compound	method	remark	bulk static ε$_r$ of the film material along the surface normal	bulk ε$_∞$ of the film material along the surface normal
ferroelectric orthorhombic HfO$_2$(210) grown on hexagonal WC(11$\bar{2}$0)	r2SCAN+rVV10	this method missed its lab check	19.4	4.71